the gas-phase ion-pair formation e⁻ + Ti(NMe2)(OH) → Ti(OH)⁻ + NMe2⁺ (rearranged) + e⁻ by CCSD(T)//ωB97X-D3(BJ) (remark: not checked against measurements) → thermochemical threshold energy at 0 K 8.72 eV
nickel (space group Fm-3m), (223) slab, stepped surface with (111) terraces, unreconstructed by r²SCAN+rVV10 on rescaled PBEsol geometries (remark: not checked against measurements) → work function 4.77 eV [expt.: Ni (Fm-3m): work function 5.22 eV]
reaction Zr(CH3O)(MeCp)2* → Zr(CH3O)(MeCp)* + (MeCp)* on Al-terminated D023-ZrAl3(110) by optB88-vdW//rev-vdW-DF2 (remark: this method puts whole depositions too far uphill) → reaction energy (each species adsorbed separately) -0.16 eV
protolytic elimination of HCl from SiCl3OCH3 + CH3OH to form SiCl2(OCH3)2 in the gas phase by transition-state theory with Eckart tunneling on r²SCAN-D4//ωB97X-D3(BJ) (remark: the same calculation in ωB97M-V missed its lab check on rates) → log10 of the rate constant in cm³ molecule⁻¹ s⁻¹ (100 °C, high-pressure limit) -22.9, log10 of the rate constant in cm³ molecule⁻¹ s⁻¹ (200 °C, high-pressure limit) -21.2, log10 of the rate constant in cm³ molecule⁻¹ s⁻¹ (300 °C, high-pressure limit) -20.1, log10 of the rate constant in cm³ molecule⁻¹ s⁻¹ (400 °C, high-pressure limit) -19.3
Ni(CO)4_ad on the NiSi(111) facet terminated by both Ni and Si and already bearing N(CH3)2 at a surface density of 2.6 nm⁻², surface cell area 1.16 nm² by r²SCAN+rVV10//rev-vdW-DF2 (remark: the same calculation in rev-vdW-DF2 missed its lab check on clean surfaces) → adsorption energy (negative if bound) -0.38 eV
H3PO4-assisted hydrolysis of the Si–Si bond in the silicon cluster model SiH(SiH3)F-SiH3 in aqueous solution, associative attack at 1 molar etchant, with 3 more water molecules included explicitly by r²SCAN-D4/SMD//B3LYP-D4 (remark: this method missed its lab check) → Gibbs energy barrier at 25 °C (largest rise from the reactants or any minimum reached first) 99.3 kJ/mol, log10 of the Eyring rate per bond in s⁻¹ (25 °C, 1 mol/L of etchant) -4.6
bond-breaking step MoOF4* → MoF4* + oxygen adatom on molybdenum (110) with a preadsorbed C2H5 density of 3.6 nm⁻², surface cell area 1.12 nm² by r²SCAN+rVV10//rev-vdW-DF2 (remark: the same calculation in rev-vdW-DF2 missed its lab check on clean surfaces' barriers; the layer rearranges into a higher form than its reference, and a lower one may exist; it may split as it lands) → activation barrier from the adsorbed reactant 0.11 eV
reaction Ru(C6H6)(chd)* → Ru(chd)* + C6H6* on Al-terminated RuAl(100) precovered with 14.9 Al per nm², 1.61 nm² cell, chd: 1,3-cyclohexadiene by harmonic transition-state theory on rev-vdW-DF2 (remark: this method missed its lab check on clean surfaces' barriers; the barrier may be too high, as the path starts above the reactants' lowest state; the layer is metastable; DFT didn't follow the whole path; may be too fast, as any rise to the separated fragments isn't counted) → log10 of the forward rate constant in s⁻¹ (200 °C) -4.7, log10 of the forward rate constant in s⁻¹ (300 °C) -1.9, log10 of the forward rate constant in s⁻¹ (400 °C) 0.1, log10 of the reaction probability per collision from the gas (300 °C) -12.2
H-free amorphous silicon oxycarbide with 9 at.% C (Si42C10O64 model), reaction Si-O + CH3OH → Si-OCH3 + H-O of one molecule with one Si-O bond, at a typical Si–O–Si linkage of 129°, breaking bond 1.66 Å, target Si bonded to 3 O and 1 C, leaving O to 2 Si by PBE0-D3(BJ) on r²SCAN+rVV10 geometries (remark: the same calculation in r2SCAN+rVV10 missed its lab check on reaction energies; the glass is a bond-switching model) → reaction energy (from the free gas and the empty glass, negative if favourable) 0.67 eV
C on Si's site near the interface of nitrided SiO2 on the polar faces of 4H-SiC, 0.9 Å into the amorphous SiO2 from interface 2, the C face, (000-1), of 4H-SiC against nitrided SiO2, at a site bonded to 1 C + 3 O by HSE06 (remark: one site in one model; one charge is only metastable; includes a wider rearrangement of the stack; its depth differs with its charge; this method missed its lab check; includes rebonding) → mass-weighted displacement ΔQ between the charge states (0/-2) 24.1 amu^½ Å
hydroxylated α-cristobalite SiO2(101) (single silanols, 4.9 OH/nm²), reaction O-SnMe3* + H2O → O-SnMe2(OH)* + CH4 (co-reactant's ligand exchange; following O-H* + SnMe4 → O-SnMe3* + CH4; the grafted Sn is bonded to one O of the surface), 1.63 nm² supercell by HSE06-D3(BJ)//r²SCAN+rVV10 → calculated gap of the thin slab with its surface states (before the step) 6.49 eV, highest occupied level of the slab (before the step, relative to vacuum) -7.56 eV, lowest unoccupied level of the slab (before the step, relative to vacuum) -1.07 eV, calculated gap of the thin slab with its surface states (at the transition state) 5.56 eV, calculated gap of the thin slab with its surface states (after the step, with any gaseous product gone) 6.77 eV, highest occupied level of the slab (after the step, with any gaseous product gone, relative to vacuum) -7.93 eV
fcc Rh Σ7 (321)[-111] symmetrical tilt boundary containing Ag, Γ = 1/0.81 atoms/nm² by PBEsol (remark: the same calculation in r2SCAN missed its lab check) → segregation energy from a substitutional site in bulk Rh (negative if bound) (most stable site) -0.30 eV